Task: estimate the DFT-HSE06 result for boron moving along the Si(0)–Si(II)–O route at the model A (001) Si–SiO2 interface (entry 47, 2.36 Å Si–Si bond, 147° Si–O–Si angle, total charge +1).
Answer: formation energy relative to the atom in crystalline Si and a host with the same charge 1.70 eV, energy change in the hop -0.700 eV and migration barrier 1.46 eV

Q: What does the mean of r²SCAN and BEEF-vdW give for oxygen chemisorbed on a one-atom-thick zinc overlayer on the (0001) face of rhenium?
A: The O adsorption energy at 1/4 ML is -1.98 eV, the O adsorption energy from 1/4 to 1/2 ML is -1.64 eV, the O adsorption energy from 1/2 to 1 ML is 0.25 eV, the change in work function at 1/4 ML is 0.68 eV, the upright O vibration at 1/4 ML is 389 cm⁻¹ and the energy of swapping the top two layers under oxygen is 0.35 eV/atom.

Q: What does r²SCAN (VASP, relaxed, arrangements: 3) give for P diffusion via the Si³⁺-NH-Si³⁺ path, with NH on the O site, at the Si(110)/SiO2 interface (model G, across site 4, ∠Si-O-Si = 125°)?
A: The formation energy relative to the atom in crystalline Si is 4.52 eV.

Task: estimate the BEEF-vdW (VASP, free layers: 2, k points: 12, layers: 4) result for oxygen on a monolayer of Co on Cu(111).
Answer: O adsorption energy at 1/4 ML -2.75 eV and upright O vibration at 1/4 ML 436 cm⁻¹

Task: estimate the a tunnelling model on HSE06 + spin-orbit coupling result for B for Si in plane 5 (site 2, with 4 Si as neighbours) at a contact of amorphous Ti0.50Si0.50 on Si, sample 20.
Answer: log10 of the contact resistivity in Ω cm² -9.42

Task: estimate the kinetic Monte Carlo on BEEF-vdW (VASP) result for O/Rh(111) at -2% strain after exposure to 10 L of O2 at 450 K.
Answer: oxygen coverage 0.38 ML

Q: What does HSE06 (our DFT code, on a learned potential's structure, coarse mesh) give for the Ru (10-11) GB with interstitial O (site 1, 2× supercell)?
A: The segregation energy per defect is -0.73 eV.

Q: What does MP2 (PySCF, basis: jul-cc-pV(5+d)Z) give for the insertion of AlH into the H3C–SiH3 bond?
A: The insertion barrier is 122.17 kJ/mol.

Task: estimate the the mean of r²SCAN and BEEF-vdW result for oxygen on Pd(111) at +5% strain.
Answer: O adsorption energy at 1/4 ML -1.51 eV, O adsorption energy from 1/4 to 1/2 ML -0.97 eV, upright O vibration at 1/4 ML 369 cm⁻¹ and energy of swapping the top two layers under oxygen 0.00 eV/atom

Q: What does r²SCAN (VASP, relaxed, k points: 3) give for Se for Si in the film (site 1, with 2 Ti and 2 Si as neighbours) at a contact of amorphous Ti0.50Si0.50 on Si, wide sample 9?
A: The segregation energy from the bulk is -2.04 eV, the shift of the electron barrier is -0.092 eV and the volume added by the dopant is 2.41 Å³.

Q: What does DFT-r2SCAN give for S_Si at the a-Ti0.50(Si,Ge)0.50/Si0.5Ge0.5 interface (wide sample 6, layer 4, site 3, nearest neighbors: 2 Ge, 2 Si)?
A: The volume added by the dopant is 7.44 Å³, the energy left once the dopant is taken out is 0.0017 eV and the volume change left once the dopant is taken out, in size is 0.20 Å³.

Task: estimate the LDA (Quantum ESPRESSO, on a learned potential's structure, mesh ang: 32) result for a (10-11) Ru GB with S solute occupying the substitutional site with more free volume.
Answer: segregation energy per defect -0.49 eV and boundary energy 0.0500 J/m²

Q: What does ωB97M-V (Psi4, def2-TZVPD) give for COF2 leaving (H3C)3Si-OCF3?
A: The barrier is 1.508 eV.

Task: estimate the CCSD(T) at the basis limit result for CF3COF leaving F2(H3SiO)Si-OCF2CF3.
Answer: barrier 1.530 eV

Q: What does a tunnelling model on HSE06 + spin-orbit coupling give for Sb for Si in the film (site 13, with 5 Ti and 4 Si as neighbours) at a contact of amorphous Ti0.33Si0.67 on Si, sample 4?
A: The log10 of the contact resistivity in Ω cm² is -8.98.

Task: estimate the LDA (VASP, on a learned potential's structure, mesh ang: 31.5) result for the Rh Σ11(113) GB with S substituted at its most open site.
Answer: segregation energy per defect -0.91 eV and boundary energy -0.69 J/m²

Task: estimate the r²SCAN (CP2K, on a learned potential's structure, mesh: 2, mesh basis: TZV2P) result for Ca migration along O-Si⁴⁺-O in a-SiO2 under +2.0% strain (model A, around site 110, Si-O-Si angles 150° and 144°).
Answer: formation energy relative to the atom in crystalline Si -0.03 eV

Task: estimate the r²SCAN (VASP, relaxed, arrangements: 3, test path: True) result for Ge hopping along Si¹⁺-Si²⁺-O at a Si(110)/SiO2 interface, model C (entry 38: Si-Si 2.36 Å, Si-O-Si 139°).
Answer: migration barrier 0.39 eV

Task: estimate the LDA (CP2K, unrelaxed, basis: double-ζ polarised, transmission mesh ang: 130) result for a grain boundary on the (11-22) plane in Ru.
Answer: specific resistance 0.403 fΩ m²

Q: What does HSE06 (our DFT code, unrelaxed, k points: 2, spin orbit: False) give for substitutional Sb on Si site 3 (4 Co and 2 Si neighbors) in layer 1 of the a-Co0.50Si0.50/Si interface (sample 2)?
A: The segregation energy from the bulk is -1.25 eV and the shift of the electron barrier is -0.230 eV.

Q: What does LDA (CP2K, on a learned potential's structure) give for a (10-11) GB in Ru with C inserted in interstice 1?
A: The specific resistance is 0.636 fΩ m².

Q: What does PET-MAD (a learned potential) give for oxygen on Re(0001) at +1.5% strain?
A: The O adsorption energy at 1/4 ML is -5.04 eV, the O adsorption energy from 1/4 to 1/2 ML is -4.84 eV, the O adsorption energy from 1/2 to 1 ML is -3.91 eV and the upright O vibration at 1/4 ML is 532 cm⁻¹.

Task: estimate the DFT-r2SCAN result for the Σ3 twist (110) copper grain boundary with an impurity C atom occupying interstice 1.
Answer: segregation energy per defect -0.6 eV, boundary energy 0.47 J/m², excess volume 0.361 Å and specific resistance 0.507 fΩ m²

Task: estimate the the mean of r²SCAN and BEEF-vdW result for oxygen on +3%-strained Ti_ML/Pt/Pd(111).
Answer: O adsorption energy at 1/4 ML -6.61 eV, O adsorption energy from 1/4 to 1/2 ML -5.46 eV, O adsorption energy from 1/2 to 1 ML -4.96 eV, change in work function at 1/4 ML 0.09 eV, upright O vibration at 1/4 ML 457 cm⁻¹ and energy of swapping the top two layers under oxygen 1.6 eV/atom